DFT results

* first transition state in the aqueous oxidation of the Ge-Ge bond of Ge(OH)3-GeH3 (a cluster model of germanium) by H2O2 with NH3, 3 further explicit waters, etchant at 1 mol/L, its parts already together, multistep oxidation; at this point: Ge-O forms and H transfer: ωB97M-V/SMD//B3LYP-D4 WBI of the Ge–Ge bond to the leaving group 0.91, q_IAO(central Ge) 1.33 e, IAO partial charge of the leaving germanium atom 0.27 e, Wiberg bond index of the forming Ge–O bond 0.10
* third transition state in the aqueous oxidation of the Ge-Ge bond of GeH(GeH3)(OH)-GeH3 (a cluster model of germanium) by H2O2 with HCl, 3 further explicit waters, etchant at 1 mol/L, its parts already together, multistep oxidation; at this point: 2 Ge-O bonds form, Ge-Ge breaks, O-O breaks and H transfer: ωB97M-V/SMD//B3LYP-D4 WBI of the Ge–Ge bond to the leaving group 0.75, q_IAO(central Ge) 0.63 e, IAO partial charge of the leaving germanium atom 0.33 e, Wiberg bond index of the forming Ge–O bond 0.06
* first transition state in the aqueous cleavage of the Ge-Ge bond of Ge(GeH3)(OH)2-GeH3 (a cluster model of germanium) by OH⁻, no further explicit waters, etchant at 1 mol/L, associative path; at this point: Ge-O forms and H transfer: ωB97M-V/SMD//B3LYP-D4 WBI of the Ge–Ge bond to the leaving group 0.93, q_IAO(central Ge) 0.94 e, IAO partial charge of the leaving germanium atom 0.24 e, Wiberg bond index of the forming Ge–O bond 0.14